Computed values

Crystal  Space group  Case  experiment  Functional  Remark  Real part of the refractive index  Birefringence
CdCl2-type nickel(II) iodide  -  structure optimized with r2SCAN+rVV10+U  -  PBEsol  on the structure from r²SCAN+U+rVV10, of the electrons alone, at long wavelengths  3.40  0.163
1T-tin disulfide  -  based on the r²SCAN-rVV10 crystal structure  refractive index 2.16 (at 589 nm, least principal value), size of the birefringence 0.69 (CdI2 type, single crystal, at 690 nm)  HSE06  on the structure from r²SCAN+rVV10, of the electrons alone, at long wavelengths  2.54  0.491
Ni3(BO3)2  Pnnm  -  -  PBE+D3  D3 may have made this false; of the electrons alone, at long wavelengths  2.53  0.159
zinc-blende CuCl  F-43m  -  refractive index 1.93 (visible light)  LDA  of the electrons alone, at long wavelengths  2.37  0.000
lithium metagermanate  Cmc2₁  at the r²SCAN equilibrium geometry  refractive index 1.73 (orthorhombic, at 589 nm)  r²SCAN with independent particles and r²SCAN's gap, at 589 nm  -  1.76  0.0320
wulfenite (lead molybdate)  -  -  refractive index 2.39 (at 633 nm), size of the birefringence 0.122 (wulfenite, at 589 nm)  r2SCAN  of the electrons alone, at long wavelengths  2.21  0.0872
zircon-type yttrium orthovanadate  -  -  refractive index 2.1 (tetragonal, single crystal, average index), size of the birefringence 0.2225 (single crystal, at 633 nm, 298 K)  BLYP  of the electrons alone, at long wavelengths  2.03  0.209
wurtzite beryllium oxide  P6₃mc  -  refractive index 1.719 (hexagonal, 293 K), size of the birefringence 0.014 (single crystal)  r2SCAN  of the electrons alone, at long wavelengths  1.72  0.0160
strontium azide  Fddd  -  -  HSE06  of the electrons alone, at long wavelengths  1.66  0.359
green phase BaCuHo₂O₅  -  -  -  HSE06  of the electrons alone, at long wavelengths  2.05  0.0556
MgO₅Te₂  Pbcn  -  -  RPBE  of the electrons alone, at long wavelengths  2.05  0.122
trigonal lithium niobate  -  -  refractive index 2.21 (at 1550 nm), size of the birefringence 0.09 (single crystal, at 589 nm)  HSE06+D3  of the electrons alone, at long wavelengths  2.14  0.0544